First-principles data

[r2SCAN] NaGaO2 in I-42d: lattice parameter a = 5.174 Å, lattice parameter c = 7.668 Å, density = 4.036 g/cm³, mean nearest-neighbour (NN) spacing = 1.968 Å; vs experimental value: NaGaO2 (β-NaFeO2 type, Pna21): density 3.91 g/cm³
[r2SCAN] PbHg2TeSSe in P21: theoretical minimum direct band gap = 1.488 eV
[CAM-B3LYP] trigonal ordered MgS0.5Te0.5 in P3m1, +0.75% (0001) biaxial strain: volume per atom = 28.0 Å³/atom
[GW (G0W0 from PBE)] rhombohedral CdGa4P4Se in R3m, uniaxially strained by -0.5% along [0001]: theoretical minimum direct band gap = 2.119 eV